Simulation summary

Calculations on C₈H₈I₄ in P2₁/c (uniaxial [010] strain of +2%) with r²SCAN+D3(BJ) yield a distance from iodine to the furthest atom in its first coordination sphere of 2.113 Å.
Calculations on Au₂MnF₆ in C2/m with PBEsol+DMFT yield a maximum PM-phase persistent d-shell moment of 3.813 μB and a maximum equal-time d-shell moment of 3.886 μB.
Calculations on 4H-ZnS in P63mc (-3% uniaxial strain along [1-100], other dimensions held) with HSE06 yield an average nearest-neighbor distance ⟨dNN⟩ of 2.320 Å, a shortest Zn–X distance (X in the first shell) of 2.319 Å and a distance from zinc to the furthest atom in its first coordination sphere of 2.336 Å.
With PET-MAD-S 1.6 (machine-learned potential), we obtain for Ti₂TaMoC₃ in P1̄ (+0.5% (010) biaxial strain) a cell volume per atom of 11.9 Å³/atom.
With PBEsol, we obtain for Mg₂SnTe₄ in I4̄2m a second-order elastic constant C13 of 20.59 GPa, a second-order elastic constant C33 of 33.27 GPa, a second-order elastic constant C44 of 16.52 GPa, a Poisson's ratio νH in the Hill approximation of 0.299, a longitudinal wave speed cL in a polycrystal of 2.637 km/s and a transverse acoustic velocity vT in polycrystalline form of 1.412 km/s.
Calculations on TaAgGa2 in P4/mmm (on the lattice of TaCuGa2) with r2SCAN yield an average nearest-neighbor distance ⟨dNN⟩ of 2.726 Å and an avg. NN distance at the Ag site (12 neighbors) of 2.743 Å.
Calculations on Ba₃Ti₂O₇ in Imm2 with HSE06+BSE yield an Eb^exc of the direct-exciton ground state of 0.479 eV, an E_opt (first bright exciton) of 3.268 eV and a refractive index at 589 nm including excitonic effects of 2.323.
With HSE06+D3(BJ), we obtain for C16H16N2Se4 in P-1 (remark: doubtful) a hole effective mass mh* harmonically averaged over directions of 2.908 mₑ.